First-principles data

substitutional nitrogen (N_O) near the interface in an amorphous Al₂O₃-on-InGa₃Zn₂O₈ stack, both layers amorphous, 1.2 Å into the amorphous Al2O3 from interface 1, at a site bonded to 2 Al + 1 Ga by TASK (remark: one site in one model; a metastable level in HSE06; the glass itself may hold the carrier; includes a wider rearrangement of the stack; not converged with the cell's size; the same calculation in HSE06 missed its lab check) -> Fermi level above the amorphous InGa₃Zn₂O₈ VBM at which charge states +3 and +2 have equal formation energy 0.54 eV
N on O's site near the interface of amorphous HfO2 on amorphous InGa3Zn2O8, 1.5 Å into the amorphous InGa3Zn2O8 from interface 1, at a site bonded to 2 Ga + 1 Hf by HISS (remark: one site in one model; a metastable level in HSE06; the glass itself may hold the carrier; includes a wider rearrangement of the stack; not converged with the cell's size; its depth differs with its charge; the same calculation in HSE06 missed its lab check) -> Fermi level above the amorphous InGa₃Zn₂O₈ VBM at which charge states +4 and +1 have equal formation energy 3.24 eV